We ran PBEsol on HSE06 geometries on Al_In-Zn_In in bixbyite In₂O₃ (charge 0, spin 1/2, on the In site with 6 O at a mean 2.18 Å and the In site with 6 O at a mean 2.19 Å, about C1 symmetry, nucleus: O with 1 Al at 1.99 Å and 2 In at 2.24 to 2.35 Å, with the most spin) (remark: a lower, rearranged state exists) and found that its ¹⁷O Fermi contact term is -24.4 MHz, its ¹⁷O anisotropic HFCC A_aniso (A∥ = A_iso + 2A_aniso) is -83.9 MHz, its nuclear quadrupole coupling constant of ¹⁷O is -7.68 MHz and its Voronoi spin population of the atom is 0.568 electrons.

We ran PBEsol on HSE06 geometries on Sb on Y's site in cubic Y2O3 [Ia-3] (charge -3, spin 1/2, on the Y site with 6 O at a mean 2.28 Å, about C2 symmetry, nucleus: O with 3 Y at 2.20 to 2.23 Å, 3.26 Å from the atom with the most spin, mean of 2 alike) (remark: this charge is never the stable one) and found that its ¹⁷O Fermi contact term is -11.5 MHz, its ¹⁷O anisotropic HFCC A_aniso (A∥ = A_iso + 2A_aniso) is -3.41 MHz, its nuclear quadrupole coupling constant of ¹⁷O is -0.69 MHz and its Voronoi spin population of the atom is 0.030 electrons.

When Li_Mg-N_O in rock salt MgO (charge +1, spin 1/2, about C1 symmetry, nucleus: O with 5 Mg at 2.02 to 2.07 Å and 1 Li at 2.22 Å, 2.74 Å from the atom with the most spin) is calculated with hybrid DFT (HSE06) (remark: this charge is never the stable one), the ¹⁷O Fermi contact term is -2.39 MHz, the ¹⁷O anisotropic HFCC A_aniso (A∥ = A_iso + 2A_aniso) is -3.26 MHz, the nuclear quadrupole coupling constant of ¹⁷O is 1.09 MHz, the EFG asymmetry parameter η is 0.53, the Voronoi spin population of the atom is 0.017 electrons and the p-orbital spin population in the atom's PAW sphere is 0.015 electrons.

When O on N's site next to interstitial H in BN [F-43m] (charge +1, spin 1/2, about C3v symmetry, nucleus: O with 1 H at 1.14 Å and 3 B at 1.58 Å, part of the defect, 1.14 Å from the atom with the most spin) is calculated with DD-PBE0 on HSE06 geometries (remark: this charge is never the stable one), the ¹⁷O Fermi contact term is -179 MHz, the ¹⁷O anisotropic HFCC A_aniso (A∥ = A_iso + 2A_aniso) is -42.5 MHz, the nuclear quadrupole coupling constant of ¹⁷O is 2.35 MHz and the Voronoi spin population of the atom is 0.228 electrons.

We ran DD-PBE0 on HSE06 geometries on F_O-Ti_Hf in ordered Hf₀.₅Zr₀.₅O₂ [Pc, monoclinic] (polar orthorhombic phase, Hf and Zr in alternate (001) planes, charge -1, spin 1, on the O site with 2 Hf and 1 Zr at a mean 2.11 Å, about C1 symmetry, nucleus: O with 2 Zr at 2.09 to 2.21 Å, 1 Hf at 2.13 Å and 1 Ti at 2.22 Å, 2.22 Å from the atom with the most spin) and found that its ¹⁷O Fermi contact term is 1.07 MHz, its ¹⁷O anisotropic HFCC A_aniso (A∥ = A_iso + 2A_aniso) is -0.95 MHz, its nuclear quadrupole coupling constant of ¹⁷O is -1.20 MHz and its Voronoi spin population of the atom is 0.038 electrons.

When Mg on Si's site next to interstitial O in beta-Si3N4 [P63/m] (charge -1, spin 1/2, about Cs symmetry, nucleus: O with 1 N at 1.34 Å and 1 Mg at 2.25 Å, part of the defect and with the most spin) is calculated with r²SCAN on HSE06 geometries (remark: in a test radical the isotropic part was over 25% off the all-electron value), the ¹⁷O Fermi contact term is -69.0 MHz and the ¹⁷O anisotropic HFCC A_aniso (A∥ = A_iso + 2A_aniso) is -95.7 MHz.

When N_O-Hᵢ in θ-Al₂O₃ [C2/m, monoclinic] (charge -1, spin 1/2, on the O site with 3 Al at a mean 1.83 Å, about Cs symmetry, nucleus: O with 3 Al at 1.78 Å, 2.93 Å from the atom with the most spin) is calculated with hybrid DFT (HSE06) (remark: this charge is never the stable one), the ¹⁷O Fermi contact term is -125 MHz, the ¹⁷O anisotropic HFCC A_aniso (A∥ = A_iso + 2A_aniso) is -8.98 MHz, the nuclear quadrupole coupling constant of ¹⁷O is 2.94 MHz, the EFG asymmetry parameter η is 0.33, the Voronoi spin population of the atom is 0.070 electrons and the s contribution to the site's PAW-sphere spin magnetisation is 0.013 electrons.

We ran r²SCAN on HSE06 geometries on C_Si-Liᵢ in α-quartz SiO₂ [P3₂21, trigonal] (charge 0, spin 1/2, about C1 symmetry, nucleus: O with 1 C at 1.32 Å and 1 Si at 1.61 Å, 1.32 Å from the atom with the most spin) (remark: in a test radical the isotropic part was over 25% off the all-electron value) and found that its ¹⁷O Fermi contact term is -61.9 MHz and its ¹⁷O anisotropic HFCC A_aniso (A∥ = A_iso + 2A_aniso) is -16.3 MHz.

We ran hybrid DFT (HSE06) on In on Hf's site next to Nb on Hf's site in monoclinic HfO2 [P21/c] (charge +1, spin 1/2, about C1 symmetry, nucleus: O with 3 Hf at 2.04 to 2.15 Å, 2.73 Å from the atom with the most spin) and found that its ¹⁷O Fermi contact term is -9.85 MHz, its ¹⁷O anisotropic HFCC A_aniso (A∥ = A_iso + 2A_aniso) is -10.2 MHz, its nuclear quadrupole coupling constant of ¹⁷O is -1.37 MHz, its EFG asymmetry parameter η is 0.48, its Voronoi spin population of the atom is 0.058 electrons and its s contribution to the site's PAW-sphere spin magnetisation is 0.002 electrons.

When the Mn_La defect in A-type La₂O₃ (charge -1, spin 5/2, about C3v symmetry, nucleus: O with 1 Mn at 2.08 Å and 3 La at 2.41 to 2.48 Å, 2.08 Å from the atom with the most spin, mean of 3 alike) is calculated with DD-PBE0 on HSE06 geometries, the ¹⁷O Fermi contact term is -4.10 MHz, the ¹⁷O anisotropic HFCC A_aniso (A∥ = A_iso + 2A_aniso) is 0.41 MHz, the nuclear quadrupole coupling constant of ¹⁷O is -1.55 MHz and the Voronoi spin population of the atom is 0.066 electrons.

We ran PBEsol on HSE06 geometries on substitutional vanadium on the Ti site in anatase TiO₂ [I4₁/amd, tetragonal] (charge -1, spin 1, about C2v symmetry, nucleus: O with 2 Ti at 1.88 to 1.89 Å and 1 V at 2.07 Å, 2.07 Å from the atom with the most spin) and found that its ¹⁷O Fermi contact term is 1.36 MHz, its ¹⁷O anisotropic HFCC A_aniso (A∥ = A_iso + 2A_aniso) is -1.26 MHz, its nuclear quadrupole coupling constant of ¹⁷O is 1.31 MHz and its Voronoi spin population of the atom is 0.015 electrons.

When N_O-Y_Zr in zircon-type ZrSiO₄ (charge 0, spin 1, about Cs symmetry, nucleus: O with 1 Si at 1.60 Å and 2 Zr at 2.14 to 2.28 Å, 2.7 Å from the atom with the most spin, mean of 2 alike) is calculated with r²SCAN on HSE06 geometries (remark: in a test radical the isotropic part was over 25% off the all-electron value), the ¹⁷O Fermi contact term is -2.52 MHz and the ¹⁷O anisotropic HFCC A_aniso (A∥ = A_iso + 2A_aniso) is -3.46 MHz.

When Tc on Zr's site in monoclinic ZrO2 [P21/c] (charge +1, spin 1, about C1 symmetry, nucleus: O with 1 Tc at 2.09 Å and 3 Zr at 2.19 to 2.34 Å, 2.09 Å from the atom with the most spin) is calculated with PBEsol on HSE06 geometries, the ¹⁷O Fermi contact term is -1.64 MHz, the ¹⁷O anisotropic HFCC A_aniso (A∥ = A_iso + 2A_aniso) is 3.08 MHz, the nuclear quadrupole coupling constant of ¹⁷O is -3.47 MHz and the Voronoi spin population of the atom is 0.065 electrons.

When the Re_Zn defect in wurtzite ZnO [P6₃mc, hexagonal] (charge +3, spin 1, about C3v symmetry, nucleus: O with 4 Zn at 1.93 to 1.99 Å, 3.99 Å from the atom with the most spin, mean of 6 alike) is calculated with DD-PBE0 on HSE06 geometries, the ¹⁷O Fermi contact term is -1.31 MHz, the ¹⁷O anisotropic HFCC A_aniso (A∥ = A_iso + 2A_aniso) is -0.32 MHz, the nuclear quadrupole coupling constant of ¹⁷O is -0.37 MHz and the Voronoi spin population of the atom is 0.003 electrons.

We ran PBEsol on HSE06 geometries on F_O-Y_Hf in HfSiO₄ [I4₁/amd, tetragonal] (charge -1, spin 1/2, about Cs symmetry, nucleus: O with 1 Si at 1.63 Å and 2 Hf at 2.10 to 2.16 Å, 1.63 Å from the atom with the most spin) (remark: this charge is never the stable one) and found that its ¹⁷O Fermi contact term is -94.1 MHz, its ¹⁷O anisotropic HFCC A_aniso (A∥ = A_iso + 2A_aniso) is -9.27 MHz, its nuclear quadrupole coupling constant of ¹⁷O is -2.40 MHz and its Voronoi spin population of the atom is 0.071 electrons.

We ran r²SCAN on HSE06 geometries on substitutional vanadium on the Ti site in tetragonal SrTiO₃ (charge 0, spin 1/2, about C1 symmetry, nucleus: O with 1 V at 1.94 Å, 1 Ti at 1.95 Å and 2 Sr at 2.64 to 2.67 Å, 1.94 Å from the atom with the most spin) (remark: some of the distortion may be the host's own; in a test radical the isotropic part was over 25% off the all-electron value) and found that its ¹⁷O Fermi contact term is 0.11 MHz and its ¹⁷O anisotropic HFCC A_aniso (A∥ = A_iso + 2A_aniso) is -3.77 MHz.

When O_As-Se_As in cubic GaAs (charge +1, spin 1/2, about Cs symmetry, nucleus: O with 3 Ga at 2.01 to 2.02 Å, part of the defect, 2.98 Å from the atom with the most spin) is calculated with hybrid DFT (HSE06) (remark: this charge is never the stable one), the ¹⁷O Fermi contact term is -99.6 MHz, the ¹⁷O anisotropic HFCC A_aniso (A∥ = A_iso + 2A_aniso) is -7.35 MHz, the nuclear quadrupole coupling constant of ¹⁷O is 6.96 MHz, the EFG asymmetry parameter η is 0.01, the Voronoi spin population of the atom is 0.083 electrons and the s contribution to the site's PAW-sphere spin magnetisation is 0.011 electrons.

When Al_Ge-Si_Ge in quartz-type GeO₂ (charge 0, spin 1/2, about C1 symmetry, nucleus: O with 1 Ge at 1.82 Å and 1 Al at 1.87 Å, with the most spin) is calculated with hybrid DFT (HSE06) (remark: HSE06, which gave the structure, may spread the hole too far), the ¹⁷O Fermi contact term is -47.1 MHz, the ¹⁷O anisotropic HFCC A_aniso (A∥ = A_iso + 2A_aniso) is -122 MHz, the nuclear quadrupole coupling constant of ¹⁷O is -12.3 MHz, the EFG asymmetry parameter η is 0.80, the Voronoi spin population of the atom is 0.814 electrons and the s contribution to the site's PAW-sphere spin magnetisation is 0.012 electrons.

When Hf_In-Li_Zn in InGaZnO₄ [P2/m, monoclinic] (Ga and Zn ordered in rows, charge +1, spin 1/2, on the In site with 6 O at a mean 2.19 Å, about C1 symmetry, nucleus: O with 2 Ga at 1.91 to 2.11 Å and 2 Zn at 1.98 to 2.02 Å, 2.67 Å from the atom with the most spin) is calculated with PBEsol on HSE06 geometries, the ¹⁷O Fermi contact term is -1.02 MHz, the ¹⁷O anisotropic HFCC A_aniso (A∥ = A_iso + 2A_aniso) is -6.62 MHz, the nuclear quadrupole coupling constant of ¹⁷O is -2.06 MHz and the Voronoi spin population of the atom is 0.038 electrons.

We ran r²SCAN on HSE06 geometries on C_O-C_O in beta-Ga₂O₃ (charge +1, spin 1/2, on the O site with 3 Ga at a mean 1.91 Å and the O site with 3 Ga at a mean 1.91 Å, about Ci symmetry, nucleus: O with 3 Ga at 1.83 to 1.95 Å, 2.72 Å from the atom with the most spin, mean of 2 alike) (remark: in a test radical the isotropic part was over 25% off the all-electron value) and found that its ¹⁷O Fermi contact term is -8.04 MHz and its ¹⁷O anisotropic HFCC A_aniso (A∥ = A_iso + 2A_aniso) is -3.32 MHz.